Simulation summary

compound	symmetry	theory	result	observed
Mg$_2$SnO$_4$	Imma, #74	HSE06 hybrid DFT	ρ$_{calc}$ 4.813 g/cm^3; mean nearest-neighbour distance 1.989 angstrom; lattice parameter a 6.036 angstrom; cell length b 12.31 angstrom; c 8.592 angstrom; Sn-site bond length averaged over the 4 nearest neighbours 1.954 angstrom	Mg2SnO4 (spinel, Fd-3m): density = 4.864 g/cm³ (X-ray density)
Hf$_2$MnRu	Fm$\bar{3}$m, #225	r2SCAN meta-GGA	ρ$_{calc}$ 13.08 g/cm^3; mean nearest-neighbour distance 2.766 angstrom; lattice parameter a 6.387 angstrom; Hf-site bond length averaged over the 8 nearest neighbours 2.766 angstrom	-